Simulation summary

At the r2SCAN on HSE06 geometries level, the Si–Zr complex (SiLa–ZrLa) in A-La2O3 (charge +1, spin 1/2, about Cs symmetry, nucleus: La with 7 O at 2.40 to 2.66 Å, 4.01 Å from the atom with the most spin, mean of 2 alike) (remark: hardly checked against measurements for such a metal; this charge is never the stable one; the isotropic part lacks core polarization) shows an A_iso(¹³⁹La) of 20.5 MHz and an axial component T of the ¹³⁹La A-tensor (A∥ = a_iso + 2T) of 0.87 MHz.